Relaxed structures from a DFT study of F on O's site next to N on O's site in ZrSiO4 (I41/amd)

They can include metastable forms and reference structures, such as a clean host or a free molecule. Learned potentials proposed many of the starting structures, and made any amorphous part.

A periodic cell (FNO118Si30Zr30), relaxed in r2SCAN:
180
Lattice="-9.9343 3.3114 -8.9818 3.3114 9.9343 8.9818 9.9343 -3.3114 -8.9818" pbc="T T T"
Zr -0.007 0.001 -17.953
O 0.011 1.214 -16.04
O 1.214 3.32 -14.542
O 1.211 0 -13.889
Zr 3.31 0 -13.47
Si -0.012 3.308 -13.475
O 3.305 2.095 -13.052
F -3.314 2.032 -12.838
O -0.014 2.093 -12.394
O -0.013 4.529 -12.404
Zr 0.006 -0.002 -11.97
Si 3.307 3.313 -11.982
Si -3.315 3.465 -11.915
O 4.53 0.008 -11.551
O 2.086 6.625 -11.554
O 2.093 0.004 -11.549
O -4.535 3.312 -10.871
O -2.093 3.312 -10.872
O 2.09 3.315 -10.907
O 4.527 3.314 -10.915
Si 3.313 0.005 -10.478
Zr -6.634 3.318 -10.472
Zr 0.004 3.315 -10.476
Si 3.302 6.627 -10.479
O 6.622 -1.203 -10.06
O -0.007 1.217 -10.054
O 6.624 1.237 -10.068
O 0.003 5.408 -10.056
O -3.311 1.215 -9.408
O 3.306 1.226 -9.41
O -3.313 5.406 -9.406
O 3.304 5.408 -9.409
O 3.3 7.844 -9.403
Si 6.623 0.021 -8.995
Zr -3.315 3.307 -8.958
Zr 3.312 3.315 -8.989
Si 0.001 6.627 -8.984
O -7.847 3.308 -8.554
O -1.218 3.305 -8.551
O 1.219 3.304 -8.56
O 5.402 3.361 -8.592
O -5.41 3.311 -8.545
O 1.217 0 -7.908
O 5.397 0.027 -7.932
O 7.848 0.025 -7.933
O -1.216 6.616 -7.909
O 1.216 6.619 -7.907
O 5.401 6.634 -7.914
Zr 3.31 -0.003 -7.486
Si -6.631 3.31 -7.478
Si 0.003 3.298 -7.486
Si 6.624 3.379 -7.529
Zr -3.315 6.625 -7.488
Zr 3.316 6.622 -7.485
O -3.31 2.093 -7.057
O 3.325 2.093 -7.063
O -3.31 4.53 -7.056
O 3.302 4.531 -7.068
O 3.301 8.714 -7.054
O 6.625 2.134 -6.506
O 0.002 2.083 -6.41
O -6.631 4.532 -6.409
O 0.003 4.518 -6.416
O 6.623 4.564 -6.434
O -0.001 8.72 -6.408
O 6.622 -2.076 -6.313
Zr 6.621 0.122 -6.019
Si -3.311 3.311 -5.983
Si 3.309 3.314 -5.992
Zr -6.628 6.624 -5.989
Zr 0.002 6.593 -6.01
Zr 6.625 6.621 -5.969
Si 3.307 9.933 -5.983
O 4.526 -0.06 -5.578
O 8.715 -0.061 -5.577
O 2.092 0.007 -5.558
O -4.53 6.626 -5.569
O -2.087 6.624 -5.567
O 2.088 6.621 -5.562
O 4.525 6.627 -5.565
O -4.53 3.313 -4.913
O -2.091 3.309 -4.914
O 2.088 3.305 -4.921
O 4.521 3.331 -4.92
O 8.725 3.331 -4.919
O -2.087 9.936 -4.91
O 2.084 9.933 -4.909
Si 3.319 -0.003 -4.494
Zr 0.004 3.293 -4.488
Zr 6.623 3.258 -4.508
Si -3.31 6.626 -4.5
Si 3.309 6.622 -4.491
Zr -0.001 9.813 -4.489
N 6.62 1.205 -4.172
O -0.009 1.211 -4.06
O 0.006 5.381 -4.075
O 6.628 5.415 -4.064
O -6.624 7.844 -4.07
O 0.004 7.801 -4.078
O 6.628 7.851 -4.052
O -3.311 1.222 -3.412
O 3.32 1.217 -3.421
O -3.311 5.408 -3.429
O 3.308 5.406 -3.416
O 9.939 5.41 -3.408
O -3.307 7.846 -3.427
O 3.308 7.842 -3.418
Zr -3.31 3.315 -2.996
Zr 3.323 3.311 -3
Zr 9.922 3.317 -3
Si 0.007 6.584 -2.993
Si 6.629 6.621 -2.989
Zr -3.321 9.941 -2.989
O -1.216 3.308 -2.568
O 1.223 3.302 -2.572
O 5.397 3.325 -2.554
O 7.85 3.325 -2.554
O -5.41 9.94 -2.566
O -1.212 9.916 -2.581
O 1.211 9.916 -2.58
O 1.214 -0.003 -1.918
O -1.216 6.612 -1.936
O 1.223 6.615 -1.926
O 5.409 6.626 -1.914
O 7.844 6.627 -1.905
Si 0.006 3.308 -1.497
Si 6.623 3.321 -1.495
Zr -3.313 6.636 -1.518
Zr 3.32 6.619 -1.496
Zr 9.931 6.634 -1.479
Si 0 9.929 -1.495
O 3.306 2.092 -1.07
O 3.307 4.531 -1.071
O 9.937 4.544 -1.058
O -3.311 8.733 -1.083
O 3.311 8.715 -1.072
O -3.307 11.161 -1.073
O 0.005 2.092 -0.421
O 0.009 4.531 -0.43
O 6.628 4.534 -0.412
O 0.004 8.711 -0.427
O 6.621 8.721 -0.422
Si 3.309 3.313 0
Zr 0.004 6.62 -0.004
Zr 6.626 6.628 0.008
Si -3.31 9.944 0.002
Si 3.309 9.933 0.003
O 2.096 6.624 0.424
O 4.532 6.622 0.425
O -2.089 6.672 0.389
O 8.718 6.668 0.459
O 11.148 6.669 0.458
O 2.092 3.313 1.076
O 4.528 3.311 1.072
O -2.09 9.943 1.071
O 2.091 9.932 1.075
Zr -0.001 3.305 1.497
Si 3.314 6.623 1.497
Si 9.933 6.675 1.54
Zr -0.002 9.93 1.501
O -0.013 5.403 1.919
O 6.629 5.404 1.93
O 0.009 7.84 1.915
O 6.609 7.839 1.922
O 3.314 5.404 2.569
O 3.315 7.84 2.571
O -3.319 12.029 2.58
Si 0.003 6.624 2.991
Si 6.623 6.625 2.998
Zr 3.311 9.928 2.998
O -1.213 9.94 3.42
O 1.22 9.932 3.423
O 1.223 6.62 4.061
O 5.408 6.626 4.074
Zr 3.307 6.622 4.492
Si 0.002 9.936 4.498
O 3.306 8.712 4.921
O 6.632 8.717 5.569
Si 3.304 9.928 5.996
O 2.088 9.934 7.075
